Q: What does PBEsol give for monoclinic ordered Hf2CoNiSi2.5Ge1.5 (Cm, no. 8)?
A: The DOS within ~0.4 eV of EF is 0.380 states/eV per atom and the ΔH_mix relative to Hf2CoNiSi4 (Pm) and Hf2CoNiGe4 (Pm) is 9.993 meV/atom.

Q: What does r2SCAN+SOC give for the Ta_Zr defect in tetragonal Ga3 Nb1 Zr4 (I4/mcm, no. 140) (doped with 6.25% tantalum)?
A: The DOS within ~0.4 eV of EF is 0.878 states/eV per atom.

Q: What does HSE06 give for Zn substituting for Al in Ca2Rh3Al (R-3m) (1 in 4)?
A: The DOS within ~0.4 eV of EF is 0.394 states/eV per atom.

Task: estimate the HSE06 result for the Mg_Ca defect in rhombohedral Ca1 S2 Sc1 (R-3m, no. 166) (site fraction 1/7).
Answer: DOS within ~0.4 eV of EF 0.343 states/eV per atom

Task: estimate the MS1 result for monoclinic Se8 Ta1 Ti1 Zr2 (C2/m, no. 12).
Answer: DOS within ~0.4 eV of EF 0.336 states/eV per atom

Task: estimate the r²SCAN result for the neutral Ni_Al defect in tetragonal Al1 Ni1 Rh2 (P4/mmm, no. 123) (32-atom simulation cell).
Answer: DOS within ~0.4 eV of EF 0.777 states/eV per atom, spin polarization near EF -28.22 %, net spin magnetic moment per cell 16.11 μB and largest local magnetic moment (spin contribution) 1.058 μB

Q: What does PBEsol give for a neutral S vacancy (3-fold site) in Ta4AlS8 (I-4m2) (26-atom cell)?
A: The DOS within ~0.4 eV of EF is 0.390 states/eV per atom.

Task: estimate the mBEEF result for Ge2SbSe3 (P-1).
Answer: DOS within ~0.4 eV of EF 0.206 states/eV per atom

Task: estimate the LDA result for the Bi_Cu defect in orthorhombic Ca1 Cu2 O3 (Pmmn, no. 59) (site fraction 1/16).
Answer: DOS within ~0.4 eV of EF 0.304 states/eV per atom

Q: What does r²SCAN give for the Nb_Zr defect in tetragonal Ag3 Zr2 (I4/mmm, no. 139) (site fraction 1/10)?
A: The DOS within ~0.4 eV of EF is 0.523 states/eV per atom.

Q: What does HSE06 give for the Mg_Zn defect (4-fold site) in tetragonal Th1 Zn4 (I4/mmm, no. 139) (site fraction 1/20)?
A: The DOS within ~0.4 eV of EF is 0.433 states/eV per atom.

Q: What does r²SCAN give for cubic Ge2 N1 Sc6 (Fm-3m, no. 225)?
A: The DOS within ~0.4 eV of EF is 0.990 states/eV per atom.

Task: estimate the PBEsol result for the In_Ag defect in tetragonal Ag2 Ca1 Zn2 (I4/mmm, no. 139) (site fraction 1/10).
Answer: DOS within ~0.4 eV of EF 0.434 states/eV per atom

Q: What does r²SCAN give for the Hf_Zr defect in hexagonal Ga1 Pt1 Zr1 (P-62c, no. 190) (site fraction 1/12)?
A: The DOS within ~0.4 eV of EF is 0.342 states/eV per atom.

Q: What does r²SCAN give for the neutral H_i defect in rhombohedral C2 Hf1 Ta1 (R-3m, no. 166) (28-atom simulation cell)?
A: The DOS within ~0.4 eV of EF is 0.252 states/eV per atom.

Task: estimate the PBEsol result for ScMoB2 (Amm2).
Answer: DOS within ~0.4 eV of EF 0.389 states/eV per atom